{"compound": "initially clean Al(110) with 4.4 Br atoms added per nm²", "system": "recoil ejection of AlBr from the surface, 3.15 eV center-of-mass recoil of AlBr along the outward normal, with its Al atom 2.31 Å below the highest atom and 7 Al-Al bonds to the substrate, cell area 0.90 nm², T = 0 K, one trajectory", "method": "r2SCAN molecular dynamics", "rise of the AlBr (at 280.33 fs) [Å]": 3.51, "rise of the AlBr (at 381.62 fs) [Å]": 4.02}